First-principles data

| Formula | System | Theory | Result |
|---|---|---|---|
| gaseous HfCl(NH2)2⁺ | singlet, cation of: diamidochlorohafnium | ωB97X-D3(BJ) | R_Hf–Cl 2.295 angstrom; center-to-ligand Hf-N separation 1.970 angstrom; θ(Cl–Hf–N) 116 degrees; nitrogen–hafnium–nitrogen angle 112 degrees |
| gaseous HfCl(NMe2)2⁺ | singlet, cation of: chlorobis(dimethylamido)hafnium | ωB97X-D3(BJ) | R_Hf–Cl 2.315 angstrom; shortest center-to-ligand Hf-N distance 1.950 angstrom; max. central atom-ligand distance d(Hf-N) 1.964 angstrom; smallest ∠(Cl–Hf–N) 111 degrees; largest chlorine–hafnium–nitrogen bond angle 113 degrees; nitrogen–hafnium–nitrogen angle 111 degrees |
| gaseous HfCl3(NCO) | - | PBE0-D3(BJ) | Hf-Cl bond distance, center to ligand 2.308 angstrom; Hf-N bond distance, center to ligand 1.988 angstrom; intrinsic atomic orbital charge on the central Hf 1.32 e; q_Bader(Hf), central atom 2.48 e |
| gas-phase reaction HfCpCl3 + Si(NH2)4 → Hf(NH2)CpCl2 + SiCl(NH2)3 | second reactant: a molecular model of an amino group; surface modeled: silicon nitride | ωB97X-D3(BJ) | r(Hf–Cl) of the reacting bond in the first reactant 2.35 angstrom; Mayer bond order of the reacting Hf-Cl bond in the first reactant 1.10; Hirshfeld partial charge on the Hf atom of the first reactant 0.56 e; reacting Si-N bond distance in reactant 2 1.72 angstrom; Mayer bond order of the reacting Si-N bond in the second reactant 1.18; Hirshfeld atomic charge q(Si) in the second reactant 0.46 e |